{"compound": "Ti3AlC(001)/m-HfO2(001)/Ti3AlC(001) MIM structure", "system": "C atom (bonded to 6 Ti at 2.02 to 2.10 Å; 2.9 Å from the defect's centre; 2.0 Å into the electrode from the electrode's outer plane) at interstitial H (4.1 Å into the electrode from the electrode's outer plane) in a stack", "method": "LAK ΔSCF on r²SCAN geometries", "remark": "atoms' shifts narrowly missed their lab check; one small model of the interface; the stack's own moments are left out", "EB(C 1s, with defect) − EB(C 1s, same atom without defect) [eV]": 0.02}
{"compound": "clean NiSi(010) (Pnma setting, b the shortest axis)", "system": "C atom (bonded to 2 H, C and Al, and to Ni of the surface) of intact adsorbed AlEt3, coverage 0.89 per nm²", "method": "PBEsol ΔSCF on r²SCAN+rVV10 geometries", "remark": "not checked against measurements; the thin slab distorts; the surface is metastable, as it has a lower form; at best metastable, as a reacted form is lower", "core-level C 1s binding-energy shift (relative to C bonded to 2 H, C and Al in gaseous AlEt3, after adding the adsorbate-free surface's work function) [eV]": -0.93}
{"compound": "clean m-HfO2(-111)", "system": "C atom (bonded to H, 2 C and Hf; one of 5 alike) of intact adsorbed HfCp(NMe2)3, coverage 0.76 per nm²", "method": "HSE06 ΔSCF on r²SCAN+rVV10 geometries", "remark": "not checked against measurements", "shift in carbon 1s binding energy from that of carbon bonded to H, 2 C and Hf in gaseous cyclopentadienyltris(dimethylamido)hafnium [eV]": -0.21}
{"compound": "non-crystalline SiO2 carrying 4.1 Si-CH3 terminations per nm² of surface", "system": "C atom (in CH3; bonded to 3 H, and to Si of the surface) of reacted AlMe3 (split into C2H6Al (on O) and CH3 (on Si)), coverage 0.69 per nm²", "method": "r²SCAN ΔSCF on r²SCAN+rVV10 geometries", "remark": "not checked against measurements; one small patch, and a learned potential made the glass; other products may be lower", "shift in C 1s binding energy from that of C bonded to 3 H and Al in gaseous trimethylaluminum (TMA) [eV]": -0.17, "C 1s XPS binding energy shift due to initial-state effects, relative to C attached to 3 H and Al in trimethylaluminum (TMA) vapor [eV]": 0.72, "final-state (screening) part of the C 1s shift (relative to C bonded to 3 H and Al in gaseous AlMe3) [eV]": -0.89}
{"compound": "clean W(110) surface", "system": "C atom (bonded to O and Mo; one of 3 alike) of intact adsorbed Mo(CO)6, coverage 0.88 per nm²", "method": "PBEsol ΔSCF on r²SCAN+rVV10 geometries", "remark": "not checked against measurements; at best metastable, as a reacted form is lower", "C 1s core-level shift (work function of the adsorbate-free surface added) with respect to C bound to O and Mo in gaseous molybdenum hexacarbonyl [eV]": -2.41}
{"compound": "clean Mo(110) surface", "system": "C atom (in C2H6N; bonded to 3 H and N; one of 2 alike) of the adsorbed product of the step Hf(NMe2)4 → Hf(NMe2)3* + NMe2*, coverage 0.89 per nm²", "method": "r²SCAN ΔSCF on r²SCAN+rVV10 geometries", "remark": "not checked against measurements; the product may have lower forms", "C 1s core-level shift (CLS) referenced to C with 3 H and one N as neighbors in the free Hf(NMe2)4 molecule, with the adsorbate-free substrate's work function added [eV]": -0.90, "initial-state contribution to the C 1s core-level shift relative to C bonded to 3 H and N in gas-phase Hf(NMe2)4, with the work function of the adsorbate-free surface added [eV]": 1.54, "final-state (screening) part of the C 1s shift (relative to C bonded to 3 H and N in gaseous Hf(NMe2)4, after adding the adsorbate-free surface's work function) [eV]": -2.44}
{"compound": "p(2×2) asymmetric-dimer reconstruction of clean Si(100)", "system": "C atom (bonded to 3 H and N; one of 10 alike) of intact adsorbed Ta(NMe2)5, coverage 0.85 per nm²", "method": "HSE06 ΔSCF on r²SCAN+rVV10 geometries", "remark": "not checked against measurements; partly dissociated, with a bond stretched by over 18%; at best metastable, as a reacted form is lower", "core-level C 1s binding-energy shift (relative to C bonded to 3 H and N in gaseous Ta(NMe2)5) [eV]": 1.29}
{"compound": "clean Ru(0001) surface", "system": "C atom (bonded to O and 2 C, and to Ru of the surface; one of 2 alike) of intact adsorbed acetylacetone (enol), coverage 0.99 per nm²", "method": "r²SCAN ΔSCF on r²SCAN+rVV10 geometries", "remark": "not checked against measurements", "core-level C 1s binding-energy shift (relative to C bonded to O and 2 C in gaseous Hacac, 1.31, 1.38 and 1.49 Å from its heavy neighbours, after adding the adsorbate-free surface's work function) [eV]": -1.84, "initial-state part of the C 1s shift (relative to C bonded to O and 2 C in gaseous Hacac, 1.31, 1.38 and 1.49 Å from its heavy neighbours, after adding the adsorbate-free surface's work function) [eV]": 1.35, "final-state (screening) part of the C 1s shift (relative to C bonded to O and 2 C in gaseous Hacac, 1.31, 1.38 and 1.49 Å from its heavy neighbours, after adding the adsorbate-free surface's work function) [eV]": -3.19}
{"compound": "bare, unpassivated (110) RuAl", "system": "C atom (bonded to H, 2 C and Ni; one of 2 alike) of intact adsorbed NiCp2, coverage 1.00 per nm²", "method": "RPBE ΔSCF on r²SCAN+rVV10 geometries", "remark": "not checked against measurements; partly dissociated, with a bond stretched by over 18%", "ΔEB(C 1s) relative to C bound to 4 H in CH4(g), with the adsorbate-free work function φ added to the Fermi-referenced EB [eV]": -2.32}
{"compound": "nitrided SiO2 on the 4H-SiC{0001} faces", "system": "C atom (bonded to 1 H at 1.10 Å and 3 Si at 1.92 to 1.96 Å; bonded to the added H; 3.9 Å into the 4H-SiC from the interface at the Si face (0001) of 4H-SiC) at interstitial H (charge +1; 4.5 Å into the 4H-SiC from the interface at the Si face (0001) of 4H-SiC) in a stack", "method": "r²SCAN ΔSCF on HSE06 geometries", "remark": "atoms' shifts narrowly missed their lab check; one small model of the interface", "C 1s CLS vs. the mean BE inside defect-free 4H-SiC [eV]": 1.56}
{"compound": "β-Si3N4(0001) (6.0 NH2/nm², 6.0 NH/nm²)", "system": "C atom (in C4H11NSi; bonded to H, N and C) of the adsorbed product of the step N-SiH2(NEt2)* + H → N-SiH2(NEtCHMe)* + H2 (earlier: SiH2(NEt2)2 binds at N-H and loses NEt2 as HNEt2), coverage 0.67 per nm²", "method": "r²SCAN ΔSCF on r²SCAN+rVV10 geometries", "remark": "not checked against measurements; the product may have lower forms; about the mean of a spin-split line", "core-level C 1s binding-energy shift (relative to C bonded to 2 H, N and C in gaseous SiH2(NEt2)2) [eV]": -2.07, "initial-state part of the C 1s shift (relative to C bonded to 2 H, N and C in gaseous SiH2(NEt2)2) [eV]": -0.77, "final-state (screening) part of the C 1s shift (relative to C bonded to 2 H, N and C in gaseous SiH2(NEt2)2) [eV]": -1.30}
{"compound": "bare AlN(10-10)", "system": "C atom (bonded to H and 2 C, and to Al of the surface) of intact adsorbed MgCp2, coverage 1.08 per nm²", "method": "r²SCAN ΔSCF on r²SCAN+rVV10 geometries", "remark": "not checked against measurements; partly dissociated, with a bond stretched by over 18%", "C 1s binding energy shift relative to C bonded to H, 2 C and Mg in gas-phase MgCp2 [eV]": -0.33, "initial-state part of the C 1s shift (relative to C bonded to H, 2 C and Mg in gaseous MgCp2) [eV]": 1.19, "final-state (screening) part of the C 1s shift (relative to C bonded to H, 2 C and Mg in gaseous MgCp2) [eV]": -1.52}
{"compound": "(2×2) phase of fcc-site O on Ir(111) at 1/4 ML coverage", "system": "C atom (in CHO; bonded to H and O, and to O of the surface) of reacted HCHO (split into CHO (on Ir and O) and H (on Ir)), coverage 0.98 per nm²", "method": "RPBE ΔSCF on r²SCAN+rVV10 geometries", "remark": "not checked against measurements; other products may be lower", "C 1s core-level shift (CLS) referenced to C coordinated by 2 H and O in gas-phase HCHO, aligned to the vacuum level by adding the adsorbate-free surface's work function [eV]": -2.20}
{"compound": "bare amorphous InGaZnO4 substrate", "system": "C atom (bonded to 2 H and C, and to O of the surface) of intact adsorbed C2H4, coverage 0.86 per nm²", "method": "HSE06 ΔSCF on r²SCAN+rVV10 geometries", "remark": "not checked against measurements; one small patch, and a learned potential made the glass; a bond of the surface opens", "C 1s CLS vs. the C site with 2 H and one C as bonded neighbors in gas-phase C2H4 [eV]": 0.79}
{"compound": "bare α-Al2O3(0001)", "system": "C atom (bonded to 4 F) of intact adsorbed CF4, coverage 0.73 per nm²", "method": "HSE06 ΔSCF on r²SCAN+rVV10 geometries", "remark": "not checked against measurements; less sure, as electrons probably drifted into a level that the hole pulls down", "shift in C 1s core ionisation energy relative to carbon attached to 4 F in CF4 gas [eV]": -0.13}
{"compound": "(111)-oriented CoSi2 with a bare surface ending in the atomic planes Si, Co, Si", "system": "C atom (in C2H3O; bonded to 3 H and C) of reacted acetic acid (split into C2H3O (on Co and Si) and OH (on Si)), coverage 0.91 per nm²", "method": "RPBE ΔSCF on r²SCAN+rVV10 geometries", "remark": "not checked against measurements; other products may be lower", "vacuum-referenced C 1s binding-energy shift (work function of the adsorbate-free surface added) vs. gas-phase AcOH (C bonded to 3 H and C) [eV]": -2.03}
{"compound": "clean Al(111) surface", "system": "C atom (in CF; bonded to F, and to 3 Al of the surface) of reacted CF2 (split into CF (on Al) and F (on Al)), coverage 0.91 per nm²", "method": "RPBE ΔSCF on r²SCAN+rVV10 geometries", "remark": "not checked against measurements; other products may be lower", "ΔEB(C 1s) relative to C bound to 2 F in CF2(g), with the adsorbate-free work function φ added to the Fermi-referenced EB [eV]": -10.24}